When the gas-phase dissociative electron attachment e⁻ + ZnEt(nPr) → Zn(nPr) + C2H5⁻ is calculated with CCSD(T)//ωB97X-D3(BJ) (remark: not checked against measurements), the thermodynamic threshold energy at 0 K is 3.14 eV.

We ran CCSD(T)//ωB97X-D3(BJ) on the gas-phase dissociative ionization e⁻ + MoCl(NMe2) → MoCl + NMe2⁺ + 2 e⁻ (remark: not checked against measurements; a ground state's spin is unsure; the ion is taken intact, though it has a lower isomer) and found that its thermodynamic threshold energy at 0 K is 12.10 eV.